| crystal | symmetry | system | method | density of states within about 0.4 eV of the Fermi level [states/eV per atom] |
|---|---|---|---|---|
| Zr2Fe | I4/mcm | Al substituting for Fe, 1 in 8 | r2SCAN+rVV10 | 0.963 |